Simulation summary

AlCu (space group P4/mmm) by DFT (r2SCAN) (remark: doubtful: it relaxed to a cell whose proportions differ from the given one's by over 8%) -> density of states within about 0.2 eV of the Fermi level 0.274 states/eV per atom, mean Fermi velocity 9.429 10⁵ m/s